At the derived from a calculation of effective masses (r2SCAN on HSE06+D3's structure, without spin-orbit coupling) level, orthorhombic InGaS3 [Ama2] shows a r2SCAN hole effective mass along the lightest in-plane direction of 0.75 m₀ and an intralayer anisotropy factor of mh* (largest/smallest, r2SCAN functional) of 4.8.